Simulation summary

## Ga-for-Ge substitution on the amorphous side of the Ti0.50(Si,Ge)0.50/Si0.5Ge0.5 junction (sample 11, site 11, local environment: 5 Ti, 2 Ge, 1 Si)
a tunnelling model on r²SCAN (VASP, relaxed, force limit: 0.01) results
decimal logarithm of the specific contact resistivity in ohm cm²: -9.14